According to r²SCAN, a (010)-oriented surface of CdZnSe₂ in Pmc2₁ (21.6-Å-thick slab) has a surface energy of 0.36 J/m2.
At the revPBE level, a (010)-oriented surface of Ge₂STe in Cm (12.1-Å-thick slab) (remark: doubtful: it includes the strain energy of another functional's geometry) shows a surface energy of 0.21 J/m2.
According to PBEsol, a (110)-oriented surface of TiWSi₄ in F222 (8.1-Å-thick slab) has a surface energy of 2.63 J/m2.
At the PBEsol level, the (010) surface of Ni2Ge in Pnma (7.6 Å film) shows a surface energy of 1.83 J/m2.
As measured, TiO2 (rutile, P42/mnm) has a mean surface energy of 2.2 J/m² (surface enthalpy). At the SevenNet-0+D3(BJ) (machine-learned potential) level, a (100)-oriented surface of rutile titanium dioxide in P4₂/mnm (9.2-Å-thick slab) shows a surface energy of 1.00 J/m2.
At the PBEsol+SOC level, a (0001)-oriented surface of alpha-quartz germanium dioxide (5.7-Å-thick slab) shows a surface energy of 1.72 J/m2.
According to AM05, a (010)-oriented surface of GaAl₂As₂P in Cm (6.0-Å-thick slab) (remark: doubtful: it includes the strain energy of another functional's geometry) has a surface energy of 0.79 J/m2.
According to MACE-MPA-0 (machine-learned potential), a (001)-oriented surface of CaMgO₄ in P2₁/c (10.3-Å-thick slab) has a surface energy of 0.63 J/m2.
At the PET-OMat-S (machine-learned potential) level, a (001)-oriented surface of orthorhombic nickel germanide (8.6-Å-thick slab) shows a surface energy of 1.24 J/m2.
In the lab, SiO2 (phase not stated) shows a mean surface energy of 0.2577 J/m² (powder, filler surface in air, sum of dispersion and polar components, gravimetric wetting measurement). At the LDA level, a (001)-oriented surface of α-cristobalite silica (5.3-Å-thick slab) (remark: doubtful: it includes the strain energy of another functional's geometry) shows a surface energy of 2.18 J/m2.
At the PBEsol level, the (11-20) surface of Ga2AlP3 in P3m1 (5.8 Å film) (remark: doubtful: it includes the strain energy of another functional's geometry) shows a surface energy of 0.97 J/m2.
According to rev-vdW-DF2, a (100)-oriented surface of Si₃CGe₂ in I4̄m2 (3.6-Å-thick slab) (remark: doubtful: it includes the strain energy of another functional's geometry) has a surface energy of 0.95 J/m2.